cubic NaAg₂AlH₆ (Fm3̄m, cubic); DFT (PBEsol); formation energy: 0.41 eV per atom
SrAgAl (P-62m); hybrid DFT (HSE06); formation energy: -0.22 eV per atom
rhombohedral MgBe₄SSe₄ (R3m, rhombohedral); TPSS; formation energy: -0.92 eV per atom
orthorhombic ReFe₂Si₃ (Cmmm, orthorhombic); vdW-DF2 (remark: doubtful: it includes the strain energy of another functional's geometry); formation energy: 0.13 eV per atom
monoclinic Sn₃Se₂Te (P2/m, monoclinic); DFT (r2SCAN); formation energy: -0.34 eV per atom
orthorhombic AuAlSTe (I2₁2₁2₁, orthorhombic); DFT (PBEsol); formation energy: -0.37 eV per atom
orthorhombic K₂SiAs₂ (Ibam, orthorhombic); DFT (PBEsol); formation energy: -0.45 eV per atom
trigonal Hf₃ZrN₂Te₂ (P3m1, trigonal); RPA@r2SCAN; formation energy: -1.10 eV per atom
orthorhombic CO₂ (Pnma, orthorhombic), started as Pna21; DFT-LDA (remark: doubtful: it includes the strain energy of another functional's geometry); formation energy: -1.41 eV per atom
trigonal BaRhWO₆ (P312, trigonal); WC (remark: doubtful: it includes the strain energy of another functional's geometry); formation energy: -1.92 eV per atom
orthorhombic Pt₃AgCu₂Al₂ (Pmmm, orthorhombic); r2SCAN+rVV10; formation energy: -0.56 eV per atom
orthorhombic Ir₂PtNiSi₄ (Amm2, orthorhombic); OFR2 (remark: doubtful: it includes the strain energy of another functional's geometry); formation energy: -0.51 eV per atom
monoclinic CH₃Cl (P2₁/c, monoclinic); HSE06+D3(BJ) (remark: doubtful: it includes the strain energy of another functional's geometry); formation energy: -0.31 eV per atom
monoclinic C₆H₄BCl₃N₂Se (C2/m, monoclinic); r2SCAN+D3(BJ); formation energy: -0.26 eV per atom
hexagonal U₂Mn (P6/mmm, hexagonal); MS1 (remark: doubtful); formation energy: -0.02 eV per atom
Ca2LaAg2In7 (R-3m); AM05 (remark: doubtful: it includes the strain energy of another functional's geometry); formation energy: -0.33 eV per atom
rhombohedral Sc₂Rh₄ZnAl (R3̄m, rhombohedral); rev-vdW-DF2 (remark: doubtful: it includes the strain energy of another functional's geometry); formation energy: -0.94 eV per atom
hexagonal ZnSe (P6₃/mmc, hexagonal); DFT (r2SCAN); formation energy: -0.52 eV per atom; vs expt.: ZnSe (zincblende, F-43m): formation enthalpy -163.2 kJ/mol, or -0.8457 eV/atom (300 K)
tetragonal La₂Ir₄GeSi₃ (P4̄m2, tetragonal); PET-OMat-S (machine-learned potential); formation energy: -0.98 eV per atom
orthorhombic Mg₂ZnHgTe₄ (Aem2, orthorhombic); DFT (r2SCAN); formation energy: -0.70 eV per atom
Ni2AuZn (I4/mmm); r2SCAN-L; formation energy: -0.06 eV per atom
Cd3SbBr3 (Pm); MS-PBEl; formation energy: -0.57 eV per atom
Mo3Ag (Pm-3n); SCAN+rVV10 (remark: doubtful: it includes the strain energy of another functional's geometry); formation energy: 0.43 eV per atom
tetragonal In₂AlS₄ (I4̄, tetragonal); DFT (PBEsol); formation energy: -0.63 eV per atom